Calculated properties

When the etch step (*O)2SiF2 + Cl(g) → (*O)SiClF2 + *O• (Cl• breaking the Si-O back bond, from the Si side) on a-SiO₂ surface, F surface density 4.1 nm⁻² (bonded neighbors of one Si in the initial state: F (1.56 Å), F (1.58 Å), O (1.60 Å), O (1.61 Å), lateral cell area 1.45 nm²) is calculated with r2SCAN+rVV10 (remark: not checked against measurements; one patch of a glass that a learned potential made; one site of one small amorphous model; the surface is metastable, as it has a lower form; without the halogen atom's spin-orbit coupling), the ΔE_ads before reaction (negative if bound) is -0.24 eV, the reaction energy with the separated reactants as the zero of energy is 1.07 eV and the ΔE (separated reactants → product, best site) is 0.99 eV.